DFT results

ordered Mg0.6Cd0.4O (Immm, #71), (001) plane strained biaxially by +2% / DFT-PBE / hole eff. mass (directional harmonic avg.) 1.657 m₀
Zn2SnTe3 (P3m1, #156) / rev-vdW-DF2 / hole eff. mass (directional harmonic avg.) 0.355 m₀